Pb2Cd2S3Te (Amm2) / AM05 / V/N 30 Å³/atom
Cr5Al intermetallic (C2/m) / PBEsol / B0 239 GPa